Calculated properties

- VAgAl2 in P4/mmm, neutral Ag-on-vanadium antisite (Ag_V), 32-atom host supercell, chemical potentials taken from the elemental phases: AM05 (remark: doubtful: it includes the strain energy of another functional's geometry) formation energy 0.70 eV
- ZrPtS3Te in P3m1, neutral Zr vacancy, 24-atom cell, from the pure elements: rVV10 formation energy 7.56 eV
- SrInBi2 in P4/mmm, neutral interstitial In (In_i), 32-atom host supercell, chemical potentials taken from the elemental phases: MACE-MPA-0 (machine-learned potential) formation energy 0.57 eV
- MgTi2Pt2 in P4/mbm, neutral Mg-on-Ti antisite (MgTi), 30-atom host supercell, chemical potentials taken from the elemental phases: DFT-HSE06 (remark: doubtful: it includes the strain energy of another functional's geometry) formation energy 0.52 eV
- Ga3Al3P5As in P2, neutral vacant P site (VP) (site 2 of 3), 24-atom host supercell, chemical potentials taken from the elemental phases: DFT-r2SCAN formation energy 4.11 eV
- TbRh3B in Pm-3m, neutral Rh vacancy, 35-atom cell, from the pure elements: PET-OMat-S (machine-learned potential) formation energy 1.52 eV
- MgAgF4 in P21/c, neutral O at an interstitial site (O_i), 24-atom host supercell, chemical potentials taken from the elemental phases: DFT (LDA) (remark: doubtful: it includes the strain energy of another functional's geometry) formation energy 1.72 eV
- trigonal BaSi2 in P-3m1, neutral Ba-on-Si antisite (BaSi), Si-rich limit, 54-atom supercell: DFT-HSE06 (remark: doubtful: it includes the strain energy of another functional's geometry) formation energy 4.36 eV
- Al6PAs3Sb2 in Pm, neutral vacant Sb site (VSb) (site 1 of 2), 24-atom host supercell, chemical potentials taken from the elemental phases: SCAN (remark: doubtful: it includes the strain energy of another functional's geometry) formation energy 3.56 eV
- Rb2KNbO4 in I-42m, neutral K-on-Rb antisite, 40-atom cell, from the pure elements: optB88-vdW (remark: doubtful: it includes the strain energy of another functional's geometry) formation energy -0.09 eV
- La5SnGe2 in Fmmm, neutral vacant Ge site (VGe), 32-atom host supercell, chemical potentials taken from the elemental phases: MACE-MPA-0 (machine-learned potential) formation energy 2.34 eV
- tetragonal perovskite SrNbO3 in I4/mcm, neutral interstitial O (O_i), 30-atom host supercell, chemical potentials taken from the elemental phases: optB88-vdW (remark: doubtful: it includes the strain energy of another functional's geometry) formation energy -2.72 eV
- Mg4PdAg2Sn in R-3m, neutral Mg vacancy (14-fold site), 32-atom cell, from the pure elements: DFT-r2SCAN (remark: doubtful) formation energy 1.03 eV
- TaW3S5Se3 in P1, neutral vacant Se site (VSe) (site 1 of 3), 24-atom host supercell, chemical potentials taken from the elemental phases: PET-OMat-S (machine-learned potential) (remark: doubtful: it includes the strain energy of another functional's geometry) formation energy 2.95 eV
- Ti2WMoTe8 in P-6m2, neutral Te vacancy (site 1 of 4), 48-atom cell, from the pure elements: r2SCAN+rVV10 formation energy 1.22 eV
- TlGe3SbTe5 in Cm, neutral Sb-on-Te antisite (site 1 of 5), 30-atom cell, from the pure elements: DFT-PBEsol formation energy 0.70 eV
- Ga4AlP4As in I-4m2, neutral Al-on-P antisite (AlP) (next to 2 Al and 2 Ga), 50-atom host supercell, chemical potentials taken from the elemental phases: DFT-r2SCAN formation energy 4.01 eV
- BaRuPtO6 in P312, neutral vacant O site (VO), 27-atom host supercell, chemical potentials taken from the elemental phases: SevenNet-l3i5 (machine-learned potential) formation energy 1.81 eV
- InGaAsSb in Cm, neutral In-on-Sb antisite (InSb) (next to 2 Ga and 2 In), 36-atom host supercell, chemical potentials taken from the elemental phases: DFT (LDA) (remark: doubtful: it includes the strain energy of another functional's geometry) formation energy 1.17 eV
- Ca3MgIn12 in P4/mmm, neutral Ca vacancy (site 1 of 2), 32-atom cell, from the pure elements: r2SCAN+SOC (remark: doubtful) formation energy 1.96 eV
- NbW2S3Te3 in Cm, neutral S vacancy (site 2 of 3), 27-atom cell, from the pure elements: r2SCAN+rVV10 formation energy 3.36 eV
- Y8CGe3Te4 in R-3m, neutral vacant Te site (VTe) (site 2 of 2), 32-atom host supercell, chemical potentials taken from the elemental phases: SOGGA (remark: doubtful: it includes the strain energy of another functional's geometry) formation energy 3.69 eV
- Sn3Ge4 in Cm, neutral vacant Ge site (VGe) (site 4 of 8), Sn-rich limit, 42-atom supercell: rev-vdW-DF2 (remark: doubtful: it includes the strain energy of another functional's geometry) formation energy 0.94 eV
- LuPO4 in I41/a, neutral vacant Lu site (VLu), 24-atom host supercell, chemical potentials taken from the elemental phases: DFT-PBEsol formation energy 14.32 eV
- Ba2ZrFeO6 in I4/mmm, neutral O vacancy, 30-atom cell, from the pure elements: DFT-HSE06 (remark: doubtful: it includes the strain energy of another functional's geometry) formation energy 0.06 eV
- ScTiO in P4/nmm, neutral interstitial O (O_i), 24-atom host supercell, chemical potentials taken from the elemental phases: DFT-HSE06 (remark: doubtful: it includes the strain energy of another functional's geometry) formation energy -5.73 eV
- Cd6Se5Te in Pmm2, neutral vacant Cd site (VCd) (site 4 of 4), 24-atom host supercell, chemical potentials taken from the elemental phases: DFT-PBEsol formation energy 3.24 eV
- ScAlN2 in Pm, neutral vacant N site (VN) (site 5 of 8), 32-atom host supercell, chemical potentials taken from the elemental phases: OFR2 (remark: doubtful: it includes the strain energy of another functional's geometry) formation energy 5.39 eV
- Pd8Zn2As in Immm, neutral Zn-on-Pd antisite (ZnPd) (next to 8 Pd and 4 Zn), 33-atom host supercell, chemical potentials taken from the elemental phases: DFT-r2SCAN formation energy -0.74 eV
- RhCoNi4Al6 in Pmm2, neutral Co-on-Al antisite (CoAl) (next to 6 Al, 2 Co, 4 Ni and 2 Rh), 24-atom host supercell, chemical potentials taken from the elemental phases: SevenNet-0 (machine-learned potential) formation energy 1.28 eV
- Ta5NbW3Ru3 in Pm, neutral vacant Ru site (VRu) (site 1 of 3), 24-atom host supercell, chemical potentials taken from the elemental phases: DFT-PBEsol formation energy 3.10 eV
- Fe4Co3Ni3 in Pm, neutral vacant Fe site (VFe) (next to 2 Co, 6 Fe and 4 Ni), 40-atom host supercell, chemical potentials taken from the elemental phases: DFT-r2SCAN formation energy 1.56 eV